DFT results

[r²SCAN+rVV10] Tl2Pt3S4 [R-3m]: net magnetization = 0.00 Bohr magnetons per atom
[hybrid DFT (HSE06)] CsBaSb [Pnma]: theoretical minimum direct energy gap = 1.89 eV
[r²SCAN+rVV10] Ag1 Cl3 Pb1 [R3c, #161]: modulus of elasticity in shear = 4 GPa, E-modulus = 12 GPa
[r²SCAN+U] TlTiCl3 [P-1]: ΔH_f = -1.61 eV atom⁻¹
[r²SCAN+rVV10] (NH2S2Cl)2(S2Cl2)(Cl2)2 [C2]: theoretical minimum direct energy gap = 2.58 eV
[hybrid DFT (HSE06)] Al1 F6 Li1 Rb2 [Fm-3m, #225]: theoretical energy band gap = 10.14 eV
[DFT-PBE] Hf4 Na1 S8 [F-43m, #216]: V/N = 23.5 Å3/atom
[DFT (r2SCAN)] La3 Ru2 Si3 [Cmcm, #63]: V/N = 22.2 Å3/atom